the gas-phase dissociative ionization e⁻ + TaF2Cl2 → TaFCl2⁺ + F + 2 e⁻ / ωB97M-V//ωB97X-D3(BJ) (remark: not checked against measurements) / minimum energy thermochemically required for the reaction at 0 K 13.64 eV
gas-phase dissociative electron attachment e⁻ + InMe2F → InMe2⁻ + F / CCSD(T)//ωB97X-D3(BJ) (remark: not checked against measurements) / minimum energy thermochemically required for the reaction at 0 K 3.94 eV
gas-phase ion-pair formation e⁻ + AlMe(NCO) → Al(NCO)⁺ + CH3⁻ + e⁻ / PBE0-D3(BJ)//ωB97X-D3(BJ) (remark: not checked against measurements) / minimum energy thermochemically required for the reaction at 0 K 10.72 eV
the gas-phase dissociative ionization e⁻ + Mo(allyl)(CO)2 → Mo(CO)2⁺ + allyl + 2 e⁻ / B2GP-PLYP-D3(BJ)//ωB97X-D3(BJ) (remark: not checked against measurements; a ground state's spin is unsure) / minimum energy thermochemically required for the reaction at 0 K 10.25 eV
reaction CoF2Cl(g) + e⁻ → CoFCl⁺(g) + F⁻(g) + e⁻ / r²SCAN-D4//ωB97X-D3(BJ) (remark: not checked against measurements) / minimum energy thermochemically required for the reaction at 0 K 10.49 eV
the gas-phase dissociative ionization e⁻ + CuF(NH2) → Cu(NH2)⁺ + F + 2 e⁻ / r²SCAN-D4//ωB97X-D3(BJ) (remark: not checked against measurements; the double hybrid and the other functionals disagree) / minimum energy thermochemically required for the reaction at 0 K 12.63 eV
the gas-phase ion-pair formation e⁻ + CoCp(CO)(N2) → CoCp(CO)⁻ + N2⁺ + e⁻ / r²SCAN-D4//ωB97X-D3(BJ) (remark: not checked against measurements; the double hybrid and the other functionals disagree; a ground state's spin is unsure) / minimum energy thermochemically required for the reaction at 0 K 15.26 eV
the gas-phase dissociative electron attachment e⁻ + HfCl4(NMe3) → HfCl3(NMe3) + Cl⁻ / B2GP-PLYP-D3(BJ)//ωB97X-D3(BJ) (remark: not checked against measurements) / minimum energy thermochemically required for the reaction at 0 K 1.68 eV